Simulation summary

crystal, system, theory, remark, result
adsorbate-free Al(111), "surface Al atom (bonded to 6 Al, and to N of the adsorbate; 0.6 Å above the adsorbate-free surface's top heavy atom; one of 2 alike) beside intact adsorbed ZrCp(NMe2)3, surface coverage 0.91 nm⁻²", PBEsol ΔSCF on r2SCAN+rVV10 geometries, "its lab check passed, but had no case like this; partly dissociated, with a bond stretched by over 18%", "Al 2p3/2 binding energy (referenced to the Fermi level, calibrated to one measured line) 72.93 eV; Al 2p3/2 CLS relative to the substrate component 0.29 eV"
hydroxylated α-Al₂O₃(0001) surface with 15.3 bridging OH groups per nm², "Al atom (in C2H5Al; bonded to 2 C, and to 2 O of the surface) of the adsorbed product of the step O-AlMe2* + O → O-AlMe(CH2)* + OH (earlier: AlMe3 monomer binds at O-H and loses Me as CH4), surface coverage 0.73 nm⁻²", PBEsol ΔSCF on r2SCAN+rVV10 geometries, "its lab check passed, but had no case like this; its calibration, in a metal, may not carry over; the product may have lower forms", "Al 2p3/2 binding energy (referenced to the vacuum level of the adsorbate-free surface, calibrated to one measured line) 77.15 eV"
F-covered AlN(0001) (3 F per 4 topmost Al), "surface Al atom (bonded to 3 N and F; 1.8 Å below the adsorbate-free surface's top heavy atom) beside intact adsorbed HNMe2, surface coverage 1.00 nm⁻²", HSE06 ΔSCF on r2SCAN+rVV10 geometries, "its lab check passed, but had no case like this; the slab has an unscreened polarization field; the slab's own field lowers the top's lines by roughly 0.55 eV against the substrate's; its calibration, in a metal, may not carry over; a bond of the surface opens", "Al 2p3/2 binding energy (referenced to the vacuum level of the adsorbate-free surface, calibrated to one measured line) 80.91 eV"
clean RuAl(110) surface, "surface Al atom (bonded to 6 Ru and 2 Al, and to C and Pt of the adsorbate; 0.2 Å above the adsorbate-free surface's top heavy atom) beside intact adsorbed Pt(MeCp)Me3, surface coverage 1.00 nm⁻²", r2SCAN ΔSCF on r2SCAN+rVV10 geometries, "its lab check passed, but had no case like this; partly dissociated, with a bond stretched by over 18%; its calibration, in a metal, may not carry over; at best metastable, as a reacted form is lower", "Al 2p3/2 binding energy (referenced to the Fermi level, calibrated to one measured line) 72.49 eV"